DFT results

Mg segregant at the Al-terminated Ir(111)/α-Al<sub>2</sub>O<sub>3</sub>(0001) coincidence interface, one solute per 0.77 nm² of interface, lattice-matched at 3:1 surface cells with a 30° twist, mismatch strain of -1.1% and -1.1% taken up by Al<sub>2</sub>O<sub>3</sub> by r²SCAN (remark: not checked against measurements; an idealized interface, with no sites tried inside the Al2O3; the cell's two interfaces act on each other across the thin layer) → free-surface segregation energy from a substitutional site in bulk Ir (negative if bound) (solute on the Ir fracture surface) -0.72 eV